Simulation summary

Compound & Space group & Case & Method & Remark & Work function [eV] \\
\hline
BaRhPdSb2 & P4/nmm & (100) surface plane, film 7.0 angstroms in thickness & DFT-HSE06 & - & 3.64 \\
TiIn2 & Cmmm & (010) surface, 13.1 Å film & r2SCAN+SOC & - & 3.98 \\
PuNiC2 & Amm2 & (010) surface plane, film 4.5 angstroms in thickness & DFT-r2SCAN & - & 3.64 \\
Nb5TiC6 & C2/m & (010) surface plane, film 4.7 angstroms in thickness & DFT-r2SCAN & - & 3.95 \\
Ti7Cr6 & R-3m & (10-11) surface plane, film 8.2 angstroms in thickness & DFT-r2SCAN & - & 3.78 \\
Hf2CrN3 & I4/mmm & (001) surface plane, film 19.7 angstroms in thickness & DFT-PBEsol & - & 2.40 \\
LaYNi2Ge4 & Amm2 & (110) surface plane, film 5.9 angstroms in thickness & r2SCAN+rVV10 & - & 3.96 \\
MgScPt & P-62m & (10-10) surface, 6.1 Å film & HSE03 & - & 3.54 \\
YIr2GaSi & P4/nmm & (100) surface plane, film 10.2 angstroms in thickness & HSE12s & - & 4.14 \\
ScTeI & - & Bi substituting for Te in a sheet, 1 in 12 & DFT-r2SCAN & - & 5.40 \\
IrNi & R-3m & (10-10) surface plane, film 6.1 angstroms in thickness & DFT-PBEsol & - & 5.16 \\
Pd5SnSe2 & - & Mn atom occupying a Pd lattice site (10-fold site) in a sheet, site fraction 1/20 & DFT-HSE06 & doubtful & 5.15 \\